Calculated properties

Compound; Case; Method; Remark; Result
bilayer of GaSe-type In2SSe (Se-In-In-S from the bottom) on InSe midway between AbbA BaaB and AbbA CbbC stacking; stacking written from the bottom layer up, anion sites capitalized, lattice mismatch fully accommodated by strain; r2SCAN+rVV10; not checked against measurements; "energy relative to AbbA BaaB stacking 18.04 meV per unit cell; interlayer spacing between the facing atomic planes 3.276 Å; electrostatic potential step (vacuum above minus below) -175.0 mV"
an antiparallel bilayer of GaSe in AbbA AccA stacking; sites lettered from the bottom, anions in capitals; HSE06-D3(BJ) on r2SCAN+rVV10 geometries; "not checked against measurements; sensitive to the layer spacing, which this method didn't relax"; energy relative to AbbA BaaB stacking 101.89 meV per unit cell
antiparallel bilayer of InSe in AbbA AccA stacking; registry given bottom first, anions in caps; rev-vdW-DF2; "not checked against measurements; sensitive to the choice of valence shells"; "energy relative to AbbA BaaB stacking 83.99 meV per unit cell; interlayer spacing between the facing atomic planes 3.766 Å"